LDA predicts that a bilayer of GaSe-type Ga2SeTe (Te-Ga-Ga-Se from the bottom) on ZrSe2 sliding from AbC AccA to AbC BaaB stacking (sites lettered from the bottom, anions in capitals, strained to a common lattice) (remark: not checked against measurements; rough, as the gap is nearly or fully closed) has a change in the potential step ΔV = V(vacuum above) − V(vacuum below) of -101.8 mV, a 2D switchable OOP polarization (half the absolute change in dipole moment per area) of 0.451 pC/m, a sliding barrier per unit cell out of AbC AccA stacking of 37.21 meV per unit cell, a sliding barrier per area out of AbC AccA stacking of 2.993 meV/Å², a sliding barrier height leaving AbC BaaB stacking of 3.58 meV per unit cell and a peak τ along the sliding path out of AbC AccA stacking of 529 MPa.
HSE06-D3(BJ) on r2SCAN+rVV10 geometries gives a bilayer of SnSSe (Se-Sn-S from the bottom) on SnSe2 sliding from AbC AbC to AbC BcA stacking (sites lettered from the bottom, anions in capitals, strained to a common lattice) (remark: not checked against measurements) a change in the potential step ΔV = V(vacuum above) − V(vacuum below) of -0.5 mV and a 2D switchable OOP polarization (half the absolute change in dipole moment per area) of 0.002 pC/m.